RPBE gives tetragonal BaCu9Sn4 (001) [I4/mcm] an O adsorption energy (RPBE) of 0.42 eV, a CO adsorption energy using the revised PBE functional of Hammer, Hansen and Nørskov of -0.59 eV and a difference in adsorption energy (O minus CO) calculated with the RPBE functional of 1.01 eV. DFT-r2SCAN predicts that orthorhombic CdTiO3 (100) [Pna21] has a surface energy γ of 1.03 J/m^2. DFT-r2SCAN gives rhombohedral Na3SmBr6 [R3] a theoretical density of 3.69 g/cc and a decomposition energy ΔE_d (compound minus competing phases) of 7 meV/atom. vdW-DF3-opt2 gives monoclinic GeSiSe3 [P21/c] an average volume per atom of 25.2 Å³/atom. r2SCAN+rVV10 gives monoclinic Sn3O4 (100) [P21/c] a surface energy γ of 0.21 J/m^2. DFT-PBEsol gives Cr4Al13Si4 [F-43m] (compare: mixture) a volume V from the PBE functional revised for solids (PBEsol) of 15.09 Å³/atom, a PBEsol formation enthalpy ΔH_f at 0 K of -0.197 eV per atom and a largest atomic magnetic moment calculated with the PBEsol functional of 0.26 μ_B. DFT-r2SCAN predicts that Er5Ge3C [P63/mcm] has an average volume per atom of 21.5 Å³/atom. r2SCAN+rVV10 predicts that tetragonal BiSc8S4 [I4/m] has an elongation of the Wulff shape of 1.19, a flatness of the equilibrium crystal shape of 1, a percentage of total facet area from the dominant form in the equilibrium morphology of 40 %, a weighted surface energy of the Wulff shape of 1.02 J/m^2, an E_form (5 nm NP) of -1.201 eV per atom and a sphericity of the Wulff shape of 0.93. DFT-r2SCAN gives orthorhombic ScGe [Pnma] a theoretical density of 5.13 g/cc, a decomposition energy ΔE_d (compound minus competing phases) of 13 meV/atom, a cohesive energy of 4.84 eV per atom and a DOS at the Fermi level of 0.42 per eV per atom. RPBE gives hexagonal Ba3ZrRu2O9 (10-10) [P63/mmc] (slab: large) a CH3 adsorption energy using the revised PBE functional of Hammer, Hansen and Nørskov of 0.31 eV. r2SCAN+rVV10 gives orthorhombic Y2SnSb [Cmcm] a theoretical density of 6.10 g/cc, a decomposition energy ΔE_d (compound minus competing phases) of 14 meV/atom, a cohesive energy of 4.87 eV per atom and a DOS at the Fermi level of 0.35 per eV per atom. r2SCAN+U predicts that Rb2ZrV2O8 [P-3] has a theoretical band gap E_g of 3.80 eV.